Calculated properties

When a freestanding Hf₀.₅Zr₀.₅O₂ membrane with (111) faces and 8 cation layers, derived from the polar oIII polymorph (Pca2_1) (polar axis along c, alternating Hf and Zr planes, clean surfaces) is calculated with r2SCAN+rVV10 (remark: not checked against measurements), the effective coordination number in cation layer 1 (counted from the polarization's positive face) is 5.6, the effective coordination number in cation layer 2 (counted from the polarization's positive face) is 6.6, the effective coordination number in cation layer 3 (counted from the polarization's positive face) is 6.6, the effective coordination number in cation layer 4 (counted from the polarization's positive face) is 6.6, the effective coordination number in cation layer 5 (counted from the polarization's positive face) is 6.6 and the effective coordination number in cation layer 6 (counted from the polarization's positive face) is 6.6. We ran r2SCAN+rVV10 on an unsupported (100) nanosheet comprising 6 cationic layers of antipolar Pbca-ZrO₂ (Miller indices referred to a 10.1 × 5.3 × 5.1 Å cell, 4 H₂O adsorbed per 27 Å² surface cell on each side) (remark: not checked against measurements) and found that its effective coordination number in cation layer 1 (counted from the surface, mean of both faces) is 6.8, its effective coordination number in cation layer 2 (counted from the surface, mean of both faces) is 6.8 and its effective coordination number in cation layer 3 (counted from the surface, mean of both faces) is 6.8. When a freestanding HfO₂ membrane with (010) faces and 6 cation layers, derived from the polar oIII polymorph (Pca2_1) (ε_biaxial = -1.5%, bare slab, polar axis ∥ [001]) is calculated with r2SCAN+rVV10 (remark: not checked against measurements), the effective coordination number in cation layer 1 (counted from the surface, mean of both faces) is 5.1, the effective coordination number in cation layer 2 (counted from the surface, mean of both faces) is 6.0 and the effective coordination number in cation layer 3 (counted from the surface, mean of both faces) is 6.9.